Simulation summary

DFT-PBE gives In<sub>3</sub>Sc<sub>5</sub>N<sub>8</sub> in Pmm2, #25 (under uniaxial strain of +2.4% in the [010] direction) an electron band mass of 0.32 mₑ.
DFT-PBE predicts that InY<sub>2</sub>ScO<sub>6</sub> in R3, #146 has an electron band mass of 0.49 mₑ.
DFT-PBEsol predicts that SnZrBa<sub>2</sub>O<sub>6</sub> in P4/mmm, #123 has an electron band mass of 0.31 mₑ.
PBE+D3 gives CdMgAs<sub>2</sub>O<sub>7</sub> in C2, #5 an electron band mass of 0.34 mₑ.
DFT-PBE predicts that W3MoS8 in Imm2 (-1% biaxial strain in the (010) plane) (remark: doubtful) has an electron band mass of 0.52 mₑ.
DFT-PBE gives Nb<sub>2</sub>CdLi<sub>2</sub>O<sub>7</sub> in I4/mmm, #139 (with the lattice vectors of Li<sub>2</sub>SrNb<sub>2</sub>O<sub>7</sub>) an electron band mass of 0.45 mₑ.
DFT-PBEsol gives CsGeClI<sub>2</sub> in Pmm2, #25 an electron band mass of 0.11 mₑ.
DFT-PBE predicts that calcium titanium trioxide (CaTiO<sub>3</sub>) in Imma, #74 (remark: doubtful) has an electron band mass of 0.77 mₑ.
RPBE+D3 predicts that defect chalcopyrite Al<sub>2</sub>CdTe<sub>4</sub> ((001) in-plane biaxial strain of -3%) has an electron band mass of 0.30 mₑ.
rev-vdW-DF2 gives YGa5N6 in C2/m an electron band mass of 0.12 mₑ.
DFT-PBE predicts that Ga<sub>3</sub>Sc<sub>2</sub>YN<sub>6</sub> in Cm, #8 (with the lattice vectors of YSc<sub>2</sub>In<sub>3</sub>N<sub>6</sub>) has an electron band mass of 0.21 mₑ.
PBE+D3(BJ) predicts that Al<sub>2</sub>SeS in P-6m2, #187 ((0001) in-plane biaxial strain of +4.5%) (remark: doubtful: the result may have an error that comes from the set-up or the analysis) has an electron band mass of 0.69 mₑ.
DFT-PBEsol gives an atomically thin sheet of SnSb<sub>2</sub>S<sub>2</sub>Te<sub>2</sub> (biaxial strain ε<sub>∥</sub> = +2%) an electron band mass of 0.27 mₑ.
PBEsol+D3(BJ) predicts that 3R-tungsten(IV) sulfide ((0001) in-plane biaxial strain of -0.75%) has an electron band mass of 0.45 mₑ.
DFT-PBEsol predicts that an atomically thin sheet of BiSbSeTe<sub>2</sub> (uniaxial strain ε<sub>xx</sub> = +3%, x ∥ shortest lattice vector) has an electron band mass of 0.09 mₑ.
DFT-PBEsol predicts that CdMg3S3Te in P3m1 (+2% biaxial strain in the (0001) plane, other dimensions held) has an electron band mass of 0.20 mₑ.